Computed values

[rev-vdW-DF2] MoCp2Cl2 adsorbed on Mo(110) precovered with 11.4 H per nm², A = 1.75 nm² (remark: an adsorbed state may be short-lived): minimum bond length from adsorbed-species chlorine to surface molybdenum = 2.51 Å, longest Mo–C bond in the adsorbed species = 2.40 Å, d_max(C-C) within the adsorbate = 1.44 Å, longest Mo–Cl bond in the adsorbed species = 2.76 Å
[rev-vdW-DF2] SiCl4 adsorbed on Si-terminated Mo3Si(110) precovered with 17.7 Mo per nm², 1.35 nm² cell (remark: an adsorbed state may be short-lived; it may split as it lands): minimum bond length from adsorbed-species chlorine to surface molybdenum = 2.56 Å, longest Cl–Si bond in the adsorbed species = 2.12 Å